Simulation summary

At the r2SCAN ΔSCF on r2SCAN+rVV10 geometries level, a surface Hf atom (bonded to 4 O and H; 0.9 Å below the adsorbate-free surface's top heavy atom) beside intact adsorbed B2H6 on clean monoclinic HfO₂(001) surface (θ = 0.95 nm⁻²) (remark: its lab check passed, but had no case like this; the surface is metastable, as it has a lower form; at best metastable, as a reacted form is lower; a bond of the surface opens; less sure for a transition metal in a compound) shows a core-level Hf 4f7/2 binding-energy shift (relative to the substrate's own line) of 0.35 eV, an initial-state part of the Hf 4f7/2 shift (relative to the substrate's own line) of 0.16 eV and a final-state (screening) part of the Hf 4f7/2 shift (relative to the substrate's own line) of 0.19 eV.